Compound  System  Theory  Remark  Result
amorphous In2O3  In atom (with a share of the trapped electrons; neighbours O at 2.14, 2.22, 2.22 and 2.29 Å; nearest metal In at 3.04 Å; 1.91 Å from the defect) at an O vacancy (charge 0; the missing O was bonded to 4 In; nearest metals In at 1.9 Å, In at 2.0 Å, In at 2.4 Å, In at 2.5 Å and In at 3.6 Å)  r²SCAN  such values missed their lab check, which had only other elements; a learned potential made the glass; it may ionize in a larger cell  ¹¹⁵In nuclear quadrupole coupling constant (C_Q) -252 MHz; quadrupolar asymmetry 0.64
amorphous In-Zn oxide (In:Zn = 2:1)  In atom (bonded to 5 O; to 6 O without the defect; 3.64 Å from the defect) at an O vacancy (charge 0; the missing O was bonded to 1 In and 2 Zn; nearest metals Zn at 1.7 Å, In at 1.8 Å, Zn at 2.4 Å, In at 3.5 Å and In at 3.5 Å)  r²SCAN  such values missed their lab check, which had only other elements; a learned potential made the glass; includes a lasting rearrangement of the glass  ¹¹⁵In nuclear quadrupole coupling constant (C_Q) -147 MHz; quadrupolar asymmetry 0.58
amorphous In-Zn-O with In:Zn = 5:1  In atom (bonded to 6 O; 2.60 Å from the defect) at interstitial H (charge -1; as a hydroxyl; nearest metals Zn at 2.6 Å, In at 2.6 Å, In at 2.7 Å, In at 2.8 Å and In at 2.8 Å)  LAK on r2SCAN geometries  such values missed their lab check, which had only other elements; a learned potential made the glass; it may ionize in a larger cell; metals trap two of the electrons, and in HSE06 such forms are almost never as stable as charge +1; includes a lasting rearrangement of the glass  ¹¹⁵In nuclear quadrupole coupling constant (C_Q) 168 MHz